A Ga atom (neighbours O at 1.80, 1.85 and 1.90 Å; nearest metal Zn at 2.87 Å; 3.84 Å from the defect) with the most spin in its sphere at an O vacancy holding one H (charge 0; as H on metal; the missing O was bonded to 1 Ga and 3 Zn; nearest metals Ga at 1.6 Å, Zn at 1.8 Å, Zn at 2.2 Å, Zn at 3.7 Å and Zn at 3.8 Å) in low-density a-InGaZnO4 (ρ = 4.75 g/cm³) was studied in HSE06 on r2SCAN geometries (remark: a learned potential made the glass; this form is never the stable one in HSE06), where its s-projected atomic spin population (PAW sphere) equals 0.095 electrons, its atomic p spin population (PAW sphere) equals 0.103 electrons and its n_d↑ − n_d↓ in the atom's PAW sphere equals 0.016 electrons.